rhombohedral RaAlInBr6 (space group No. 146)
functional: r2SCAN+D3(BJ)
density: 4.040 g/cc
avg. NN distance r_NN: 2.561 Å
a-axis length: 7.232 Å
unit cell dimension c: 23.06 Å
average distance from In to its 4 nearest neighbors: 2.616 Å
average distance from Al to its 4 nearest neighbors: 2.411 Å

scandium aluminate perovskite (space group No. 62)
functional: HSE06
E_form: -3.4 eV per atom

NbAu2 (space group I4/mmm)
functional: PBEsol
average DOS within approximately ±0.2 eV of the Fermi level: 0.732 states/eV per atom
mean Fermi speed: 3.434 10⁵ m/s
ħω_p (directional average): 3.936 eV
in-plane Drude plasma frequency: 3.982 eV
c-axis Drude plasma frequency: 3.843 eV
product of resistivity and electron mean free path, averaged over directions: 12.88 10⁻¹⁶ Ω m²

monoclinic HfTiRuPtSb2 (space group No. 9), +0.8% uniaxial strain along [010]
functional: r²SCAN
average volume per atom: 20 Å³/atom

Cu5In (space group R32)
functional: r2SCAN+SOC
average DOS within approximately ±0.2 eV of the Fermi level: 0.283 states/eV per atom

cubic mercury(II) oxide (space group No. 223)
functional: r²SCAN
density: 8.268 g/cc
avg. NN distance r_NN: 2.259 Å
a-axis length: 6.391 Å
mean bond length between the Hg site and its 4 nearest neighbours: 2.259 Å
experiment: HgO (montroydite, Pnma): density = 11.211 g/cm³ (298 K, X-ray cell volume)

monoclinic CsKPdI2Cl2 (space group No. 10)
functional: PBEsol
remark: doubtful
static dielectric constant ε_0: 7

W3MoSe8 (space group P-6m2), -1.2% biaxial strain in the (0001) plane
functional: rVV10
remark: without LO-TO splitting
highest phonon wavenumber at q = 0 (without LO–TO splitting): 334 cm⁻¹

orthorhombic NiBiSe (space group No. 31)
functional: rVV10
average volume per atom: 22 Å³/atom

YScCuNi (space group F-43m)
functional: SevenNet-l3i5 (machine-learned potential)
lowest Γ-point phonon frequency excluding acoustic modes (imaginary reported as negative): 69.47 cm⁻¹

rhombohedral CdAlPSe (space group No. 160)
functional: r²SCAN
E_form: -0.7 eV per atom

hexagonal Ga5Si (space group No. 189), on the lattice of Al5Si
functional: AM05
theoretical energy gap: 0.0 eV

Li2SnO3 (space group Cmmm), +1.2% uniaxial strain along [100]
functional: PBEsol
remark: without LO-TO splitting
highest phonon wavenumber at q = 0 (without LO–TO splitting): 612 cm⁻¹

orthorhombic PdAg5 (space group No. 65), +0.8% biaxial strain in the (100) plane
functional: EAM (force field)
average volume per atom: 17 Å³/atom

LuHAt2 (space group P63/mmc), at 1 GPa
functional: optB88-vdW
theoretical smallest valence-to-conduction band gap at the same k-point: 2.808 eV

monoclinic MgZn2CdTe4 (space group No. 6)
functional: r²SCAN
m_h* (harmonic average over directions): 0.306 m_e
highest phonon frequency at q = 0 for the cell used in the calculation: 265.7 cm⁻¹
excess enthalpy over a mechanical mixture of Amm2 MgZn3Te4 and Amm2 MgCd3Te4: 10.29 meV per atom